Simulation summary

When C12H14CdI2N2 [C2/c] is calculated with r2SCAN+rVV10, the number of 2p electrons per carbon atom in filled states is 2.9, the occupied C 2p band centre relative to the VBM is -4.45 eV, the number of 5p electrons per iodine atom in filled states is 5.6 and the occupied I 5p band centre relative to the VBM is -0.94 eV.
We ran DFT-HSE06 on monoclinic PtSnO4 [C2/m, monoclinic] and found that its theoretical smallest direct gap is 3.85 eV, its theoretical band gap with SOC is 3.70 eV and its theoretical direct gap Eg,dir with spin-orbit coupling included is 3.75 eV.
We ran r2SCAN+U on Ba2CeNbO6 [C2/m] and found that its modulus of rigidity is 45.3 GPa, its Young's modulus E is 122 GPa, its Poisson ratio (ν) is 0.35, its density is 6.27 g/cm³, its incompressibility K is 132 GPa and its universal anisotropy factor AU is 0.87.
We ran r2SCAN+rVV10 on tetragonal CaLa2AlN [P4/mmm, tetragonal] and found that its absolute value of the nuclear quadrupole coupling constant of lanthanum is 127 MHz, its La NQR frequency ν_NQR (highest line) is 27.0 MHz, its Vzz at the Al nucleus is 0.27 ×10²¹ V/m², its asymmetry parameter η of the Al EFG tensor is 0.00, its absolute value of the nuclear quadrupole coupling constant of aluminum is 0.962 MHz and its Al NQR frequency ν_NQR (highest line) is 0.289 MHz.